Computed values

At the r2SCAN+rVV10 level, the reaction Zr(NMe2)4 → C8H23N4Zr* + H* (by C-H scission, on the surface's metal atoms; Zr(NMe2)4 = tetrakis(dimethylamido)zirconium) at a full inhibitor layer of bis(dimethylamino)dimethylsilane (bound by SiMe2(NMe2)2 → SiC4H12N* + C2H6N*; 1.1 per nm²), less one molecule per cell, on bare TiN(100) (1.78 nm² cell) (remark: its electronic state is in doubt) shows a Bader charge of the reacting Ti atom at the transition state of 1.80 e, a Bader charge of the reacting C atom at the transition state of 0.17 e and a Bader charge of the reacting H atom at the transition state of -0.34 e.